{"formula": "Mn2HfO6", "sg": "P-31m", "case": "temperature: 300, mass of: Hf, mass: 91.2", "xc": "Boltzmann equation in r²SCAN+U, with Hf's mass set to 91.2", "mean width of the phonons, as a share of their frequency, at 300 K by the Boltzmann equation in r2SCAN+U, with one element's mass changed [%]": 0.80, "share of the lattice thermal conductivity that is tunnelling between modes at 300 K by the Boltzmann equation in r2SCAN+U, with one element's mass changed [%]": 1.00, "share of the heat-carrying phonons' scattering that is by four-phonon collisions at 300 K by the Boltzmann equation in r2SCAN+U, with one element's mass changed [%]": 3.0, "free path beyond which half of the heat is carried at 300 K by the Boltzmann equation in r2SCAN+U, with one element's mass changed [nm]": 72.6}
{"formula": "KFePtO4", "sg": "P21/m", "case": "temperature: 300, mass of: Pt, mass: 55.0", "xc": "Boltzmann equation in r²SCAN+U, with Pt's mass set to 55", "mean width of the phonons, as a share of their frequency, at 300 K by the Boltzmann equation in r2SCAN+U, with one element's mass changed [%]": 1.56, "share of the lattice thermal conductivity that is tunnelling between modes at 300 K by the Boltzmann equation in r2SCAN+U, with one element's mass changed [%]": 4.38, "share of the heat-carrying phonons' scattering that is by four-phonon collisions at 300 K by the Boltzmann equation in r2SCAN+U, with one element's mass changed [%]": 8.4, "free path beyond which half of the heat is carried at 300 K by the Boltzmann equation in r2SCAN+U, with one element's mass changed [nm]": 14.3}
{"formula": "Ag₄Mn₃O₈", "sg": "No. 92", "case": "temperature: 300, mass of: Ag, mass: 9.0", "xc": "Boltzmann equation in r²SCAN+U, with Ag's mass set to 9", "mean width of the phonons, as a share of their frequency, at 300 K by the Boltzmann equation in r2SCAN+U, with one element's mass changed [%]": 3.84, "share of the lattice thermal conductivity that is tunnelling between modes at 300 K by the Boltzmann equation in r2SCAN+U, with one element's mass changed [%]": 30.11, "share of the heat-carrying phonons' scattering that is by four-phonon collisions at 300 K by the Boltzmann equation in r2SCAN+U, with one element's mass changed [%]": 12.3, "free path beyond which half of the heat is carried at 300 K by the Boltzmann equation in r2SCAN+U, with one element's mass changed [nm]": 34.2}
{"formula": "HfO₈V₃", "sg": "No. 7", "case": "temperature: 300, mass of: Hf, mass: 50.9", "xc": "Boltzmann equation in r²SCAN+U, with Hf's mass set to 50.9", "mean width of the phonons, as a share of their frequency, at 300 K by the Boltzmann equation in r2SCAN+U, with one element's mass changed [%]": 3.51, "share of the lattice thermal conductivity that is tunnelling between modes at 300 K by the Boltzmann equation in r2SCAN+U, with one element's mass changed [%]": 29.79, "share of the heat-carrying phonons' scattering that is by four-phonon collisions at 300 K by the Boltzmann equation in r2SCAN+U, with one element's mass changed [%]": 6.1, "free path beyond which half of the heat is carried at 300 K by the Boltzmann equation in r2SCAN+U, with one element's mass changed [nm]": 17.0}
{"formula": "MgNiO₂", "sg": "No. 166", "case": "temperature: 300, mass of: Mg, mass: 58.7", "xc": "Boltzmann equation in r²SCAN+U, with Mg's mass set to 58.7", "mean width of the phonons, as a share of their frequency, at 300 K by the Boltzmann equation in r2SCAN+U, with one element's mass changed [%]": 1.66, "share of the lattice thermal conductivity that is tunnelling between modes at 300 K by the Boltzmann equation in r2SCAN+U, with one element's mass changed [%]": 0.99, "share of the heat-carrying phonons' scattering that is by four-phonon collisions at 300 K by the Boltzmann equation in r2SCAN+U, with one element's mass changed [%]": 5.5, "free path beyond which half of the heat is carried at 300 K by the Boltzmann equation in r2SCAN+U, with one element's mass changed [nm]": 76.5}
{"formula": "MnV3Cl8", "sg": "P-3m1", "case": "temperature: 300, mass of: V, mass: 20.0", "xc": "Boltzmann equation in r²SCAN+U+rVV10, with V's mass set to 20", "mean width of the phonons, as a share of their frequency, at 300 K by the Boltzmann equation in r2SCAN+U, with one element's mass changed [%]": 1.50, "share of the lattice thermal conductivity that is tunnelling between modes at 300 K by the Boltzmann equation in r2SCAN+U, with one element's mass changed [%]": 1.00, "share of the heat-carrying phonons' scattering that is by four-phonon collisions at 300 K by the Boltzmann equation in r2SCAN+U, with one element's mass changed [%]": 9.0, "free path beyond which half of the heat is carried at 300 K by the Boltzmann equation in r2SCAN+U, with one element's mass changed [nm]": 30.0}
{"formula": "B₇INi₃O₁₃", "sg": "No. 161", "case": "temperature: 300, mass of: I, mass: 300.0", "xc": "Boltzmann equation in r²SCAN+U, with I's mass set to 300", "mean width of the phonons, as a share of their frequency, at 300 K by the Boltzmann equation in r2SCAN+U, with one element's mass changed [%]": 1.08, "share of the lattice thermal conductivity that is tunnelling between modes at 300 K by the Boltzmann equation in r2SCAN+U, with one element's mass changed [%]": 13.54, "share of the heat-carrying phonons' scattering that is by four-phonon collisions at 300 K by the Boltzmann equation in r2SCAN+U, with one element's mass changed [%]": 5.5, "free path beyond which half of the heat is carried at 300 K by the Boltzmann equation in r2SCAN+U, with one element's mass changed [nm]": 13.4}
{"formula": "Ni₂SiO₄ (dinickel orthosilicate)", "sg": "No. 227", "case": "temperature: 300, mass of: Ni, mass: 24.3", "xc": "Boltzmann equation in r²SCAN+U, with Ni's mass set to 24.3", "mean width of the phonons, as a share of their frequency, at 300 K by the Boltzmann equation in r2SCAN+U, with one element's mass changed [%]": 0.75, "share of the lattice thermal conductivity that is tunnelling between modes at 300 K by the Boltzmann equation in r2SCAN+U, with one element's mass changed [%]": 2.76, "share of the heat-carrying phonons' scattering that is by four-phonon collisions at 300 K by the Boltzmann equation in r2SCAN+U, with one element's mass changed [%]": 3.3, "free path beyond which half of the heat is carried at 300 K by the Boltzmann equation in r2SCAN+U, with one element's mass changed [nm]": 46.9}
{"formula": "BiMn2O5", "sg": "Pbam", "case": "temperature: 300, mass of: Bi, mass: 137.3", "xc": "Boltzmann equation in r²SCAN+U, with Bi's mass set to 137.3", "mean width of the phonons, as a share of their frequency, at 300 K by the Boltzmann equation in r2SCAN+U, with one element's mass changed [%]": 1.45, "share of the lattice thermal conductivity that is tunnelling between modes at 300 K by the Boltzmann equation in r2SCAN+U, with one element's mass changed [%]": 8.31, "share of the heat-carrying phonons' scattering that is by four-phonon collisions at 300 K by the Boltzmann equation in r2SCAN+U, with one element's mass changed [%]": 5.3, "free path beyond which half of the heat is carried at 300 K by the Boltzmann equation in r2SCAN+U, with one element's mass changed [nm]": 49.8}
{"formula": "NiSnO3", "sg": "R3c", "case": "temperature: 300, mass of: Sn, mass: 195.1", "xc": "Boltzmann equation in r²SCAN+U, with Sn's mass set to 195.1", "mean width of the phonons, as a share of their frequency, at 300 K by the Boltzmann equation in r2SCAN+U, with one element's mass changed [%]": 1.21, "share of the lattice thermal conductivity that is tunnelling between modes at 300 K by the Boltzmann equation in r2SCAN+U, with one element's mass changed [%]": 1.17, "share of the heat-carrying phonons' scattering that is by four-phonon collisions at 300 K by the Boltzmann equation in r2SCAN+U, with one element's mass changed [%]": 2.5, "free path beyond which half of the heat is carried at 300 K by the Boltzmann equation in r2SCAN+U, with one element's mass changed [nm]": 167.9}
{"formula": "NiO₃Pt", "sg": "No. 148", "case": "temperature: 300, mass of: Pt, mass: 58.7", "xc": "Boltzmann equation in r²SCAN+U, with Pt's mass set to 58.7", "mean width of the phonons, as a share of their frequency, at 300 K by the Boltzmann equation in r2SCAN+U, with one element's mass changed [%]": 0.80, "share of the lattice thermal conductivity that is tunnelling between modes at 300 K by the Boltzmann equation in r2SCAN+U, with one element's mass changed [%]": 0.92, "share of the heat-carrying phonons' scattering that is by four-phonon collisions at 300 K by the Boltzmann equation in r2SCAN+U, with one element's mass changed [%]": 4.5, "free path beyond which half of the heat is carried at 300 K by the Boltzmann equation in r2SCAN+U, with one element's mass changed [nm]": 94.2}
{"formula": "AlW(BO3)2", "sg": "R-3", "case": "temperature: 300, grain: 20, mass of: Al, mass: 183.8", "xc": "Boltzmann equation in r²SCAN+U, with Al's mass set to 183.8", "mean width of the phonons, as a share of their frequency, at 300 K by the Boltzmann equation in r2SCAN+U, with one element's mass changed [%]": 0.69, "share of the lattice thermal conductivity that is tunnelling between modes at 300 K by the Boltzmann equation in r2SCAN+U, with one element's mass changed [%]": 0.85, "share of the heat-carrying phonons' scattering that is by four-phonon collisions at 300 K by the Boltzmann equation in r2SCAN+U, with one element's mass changed [%]": 2.5, "free path beyond which half of the heat is carried at 300 K by the Boltzmann equation in r2SCAN+U, with one element's mass changed [nm]": 133.8}
{"formula": "Mg₃O₄V", "sg": "No. 221", "case": "temperature: 300, mass of: V, mass: 24.3", "xc": "Boltzmann equation in r²SCAN+U, with V's mass set to 24.3", "mean width of the phonons, as a share of their frequency, at 300 K by the Boltzmann equation in r2SCAN+U, with one element's mass changed [%]": 0.60, "share of the lattice thermal conductivity that is tunnelling between modes at 300 K by the Boltzmann equation in r2SCAN+U, with one element's mass changed [%]": 1.21, "share of the heat-carrying phonons' scattering that is by four-phonon collisions at 300 K by the Boltzmann equation in r2SCAN+U, with one element's mass changed [%]": 9.7, "free path beyond which half of the heat is carried at 300 K by the Boltzmann equation in r2SCAN+U, with one element's mass changed [nm]": 76.8}
{"formula": "CdNiO₄Pt", "sg": "No. 91", "case": "temperature: 300, grain: 50, mass of: Cd, mass: 200.6", "xc": "Boltzmann equation in r²SCAN+U, with Cd's mass set to 200.6", "mean width of the phonons, as a share of their frequency, at 300 K by the Boltzmann equation in r2SCAN+U, with one element's mass changed [%]": 1.01, "share of the lattice thermal conductivity that is tunnelling between modes at 300 K by the Boltzmann equation in r2SCAN+U, with one element's mass changed [%]": 2.52, "share of the heat-carrying phonons' scattering that is by four-phonon collisions at 300 K by the Boltzmann equation in r2SCAN+U, with one element's mass changed [%]": 3.8, "free path beyond which half of the heat is carried at 300 K by the Boltzmann equation in r2SCAN+U, with one element's mass changed [nm]": 151.5}
{"formula": "CuO₂Pt", "sg": "No. 53", "case": "temperature: 300, mass of: Pt, mass: 106.4", "xc": "Boltzmann equation in r²SCAN+U, with Pt's mass set to 106.4", "mean width of the phonons, as a share of their frequency, at 300 K by the Boltzmann equation in r2SCAN+U, with one element's mass changed [%]": 0.58, "share of the lattice thermal conductivity that is tunnelling between modes at 300 K by the Boltzmann equation in r2SCAN+U, with one element's mass changed [%]": 0.26, "share of the heat-carrying phonons' scattering that is by four-phonon collisions at 300 K by the Boltzmann equation in r2SCAN+U, with one element's mass changed [%]": 13.6, "free path beyond which half of the heat is carried at 300 K by the Boltzmann equation in r2SCAN+U, with one element's mass changed [nm]": 161.4}
{"formula": "F₈GeV", "sg": "No. 53", "case": "temperature: 300, mass of: Ge, mass: 195.0", "xc": "Boltzmann equation in r²SCAN+U+rVV10, with Ge's mass set to 195", "mean width of the phonons, as a share of their frequency, at 300 K by the Boltzmann equation in r2SCAN+U, with one element's mass changed [%]": 3.28, "share of the lattice thermal conductivity that is tunnelling between modes at 300 K by the Boltzmann equation in r2SCAN+U, with one element's mass changed [%]": 9.29, "share of the heat-carrying phonons' scattering that is by four-phonon collisions at 300 K by the Boltzmann equation in r2SCAN+U, with one element's mass changed [%]": 12.1, "free path beyond which half of the heat is carried at 300 K by the Boltzmann equation in r2SCAN+U, with one element's mass changed [nm]": 13.3}